We ran DFT (r2SCAN) on Ti4GeC2S (P-6m2) and found that its resistivity from phonons at 300 K (in the basal plane) is 30.32 μΩ cm, its electron-phonon coupling constant λ is 0.417 and its electrons' mean free path at 300 K is 5.800 nm.
When ZrWCoSi2 (I-4m2) (-3% biaxial strain in the (110) plane) is calculated with DFT (r2SCAN), the lattice constant a is 3.735 Å, the lattice constant c is 10.55 Å, the density is 8.821 g/cm³, the mean distance to the nearest neighbour is 2.424 Å, the shortest distance from Zr to its first shell of neighbours is 2.804 Å and the longest distance from Zr to its first shell of neighbours is 2.939 Å.
When HfSnS2 (R-3m) is calculated with r2SCAN+SOC, the density of states within about 0.2 eV of the Fermi level is 0.450 states/eV per atom and the mean Fermi velocity is 6.791 10⁵ m/s.
We ran DFT (PBEsol) on AgNi2VS4 (P-42m) (+2.4% strain applied along the [110] axis) and found that its computed band gap is 0.00 eV.
We ran DFT (r2SCAN) on Mg5STe4 (Imm2) and found that its density is 3.532 g/cm³, its mean distance to the nearest neighbour is 2.665 Å, its lattice constant a is 4.453 Å, its lattice constant b is 22.42 Å, its lattice constant c is 6.254 Å and its mean distance from the Mg site to its 4 nearest neighbours is 2.733 Å.
When Ag7AuSn2Sb2 (Fmm2) is calculated with PET-MAD-S 1.6 (machine-learned potential), the bulk modulus is 75 GPa.
We ran DFT (PBEsol) on BaPtZn (P6_3/mmc) and found that its bulk modulus is 60 GPa.
We ran AM05 on ScAlO3 (P21/m) and found that its computed band gap is 4.82 eV.
We ran DFT (PBEsol) on Fe4Ir (I4/m) and found that its volume is 11.8 Å³/atom.
We ran DFT (r2SCAN) on Pt2Pd (I4/mmm) and found that its resistivity from phonons at 300 K (in the basal plane) is 10.96 μΩ cm, its resistivity from phonons at 300 K (along c) is 10.89 μΩ cm, its electron-phonon coupling constant λ is 0.512 and its electrons' mean free path at 300 K is 5.584 nm.
We ran WC on BaCaMg (I4mm) (remark: doubtful: it relaxed to a cell whose proportions differ from the given one's by over 8%) and found that its bulk modulus is 21 GPa.
We ran PBEsol+SOC on Co3CdN (Pm-3m) and found that its net moment is 0.62 μB/atom.
When copper zinc tin sulfide (Cu2ZnSnS4) (I-4) (+3% [001] uniaxial strain, lateral dimensions fixed) is calculated with DFT (r2SCAN), the lowest optical phonon at the zone centre (negative if imaginary) is 78.27 cm⁻¹.
When Cd3MoN4 (Pmn2_1) is calculated with DFT (PBEsol) (remark: without LO-TO splitting), the top optical phonon is 836 cm-1.
We ran DFT (PBEsol) on HfZrMo2Si2 (Cm) (using the HfZrTa2Si2 cell parameters) and found that its phonon-limited resistivity at 300 K is 57.0 μΩ cm.
We ran hybrid DFT (HSE06) on ZrNbMo (P3m1) and found that its bulk modulus is 161 GPa.